With DFT-r2SCAN, we obtain for W_Ge in zinc-blende Ge0.5Si0.5 (space group F-43m) (chemically ordered model, uncharged defect, 2 unpaired e⁻) a distance from W to Si (the 4 nearest Si) of 2.44 Å and a stretching force constant between W and Si (the 4 nearest Si) of 10.2 eV/Å².